First-principles data

Q: What does r2SCAN+rVV10 give for KLa4Te5 [Immm]?
A: The potassium electric field gradient (Vzz) is -1.12 ×10²¹ V/m², the asymmetry parameter of the electric field gradient at K is 0.33, the magnitude of the K quadrupole coupling constant is 1.64 MHz and the highest nuclear quadrupole resonance frequency of potassium is 0.833 MHz.

Q: What does r²SCAN give for HfPt2Zn [Pmmn] (remark: metallic, and in good metals electrons carry most of the heat)?
A: The bulk/shear modulus ratio is 3.13, the speed of sound (longitudinal) is 4.15 km/s, the transverse elastic wave velocity vt is 1.96 km/s, the Debye sound velocity vD is 2.21 km/s, the Debye temperature (ΘD) is 261 K and the minimum phonon thermal conductivity is 0.71 W/(m K).